LDA predicts that RbAg2F3 (Immm) (remark: without LO-TO splitting) has an ω_max(Γ) of 333 cm⁻¹.
GGA-PBEsol predicts that L21 ZrCu2In (under 4 GPa) (remark: without LO-TO splitting) has an ω_max(Γ) of 205 cm⁻¹.
HSE06 predicts that RuB (P-6m2) (-1% biaxial strain in the (10-10) plane) (remark: without LO-TO splitting) has an ω_max(Γ) of 571 cm⁻¹.
PET-OMat-S (machine-learned potential) predicts that Zn5Hg3S8 (P3m1, #156) (in the Cd5Hg3S8 lattice) (remark: without LO-TO splitting) has an ω_max(Γ) of 267 cm⁻¹.